Compound	Case	Method	Remark	O 1s binding energy shift in the initial-state approximation, relative to the O mean in the pristine film [eV]	Initial-state oxygen 1s core-electron binding energy minus that of the same atom without the defect [eV]
amorphous In-Zn oxide (In:Zn = 1:1)	O atom (bonded to 2 In and 1 Zn; to 2 In and 2 Zn without the defect; 1.78 Å from the defect) at an O vacancy (charge +2; the missing O was bonded to 1 In and 2 Zn; nearest metals Zn at 2.0 Å, In at 2.1 Å, Zn at 2.4 Å, Zn at 3.4 Å and Zn at 3.4 Å)	r2SCAN meta-GGA	not checked against measurements; a learned potential made the glass; includes a lasting rearrangement of the glass; without the cell's charged background, about 0.2 eV higher per unit of positive charge; with the core hole its sign may differ	0.45	0.25